- H₂O₂ adsorbed on the clean β-Ga₂O₃(010) surface, associative (non-dissociative) adsorption at 0.73 nm⁻²: r2SCAN+rVV10 (remark: the surface is metastable, as it has a lower form; at best metastable, as a reacted form is lower in r2SCAN+rVV10) adsorption energy (negative if bound) -2.41 eV